## α-cristobalite SiO<sub>2</sub>(101) at a hydroxyl coverage of 4.9 nm⁻² (one OH per silanol Si), reaction O-AlMeCl* + H2O2 → O-AlCl(OOH)* + CH4 (co-reactant's ligand exchange; following O-H* + AlMe2Cl → O-AlMeCl* + CH4; the grafted Al is bonded to one O and one OH of the surface), computational cell spanning 1.63 nm^2
transition-state theory on HSE06-D3(BJ)//r²SCAN+rVV10 with a CCSD(T) cluster correction results
remark: r2SCAN+rVV10 missed its lab check on barriers
log10 of the reaction rate per free site (s⁻¹) from the gas phase at 1 Torr and 100 °C: -4.4
log10 of the reaction rate per free site (s⁻¹) from the gas phase at 1 Torr and 200 °C: -3.3
log10 of the reaction rate per free site (s⁻¹) from the gas phase at 1 Torr and 300 °C: -2.6
log10 of the reaction rate per free site (s⁻¹) from the gas phase at 1 Torr and 400 °C: -2.1
common logarithm of the rate coefficient in s⁻¹ for reaction from the adsorbed state at T = 100 °C: -3.2
common logarithm of the rate coefficient in s⁻¹ for reaction from the adsorbed state at T = 200 °C: 0.0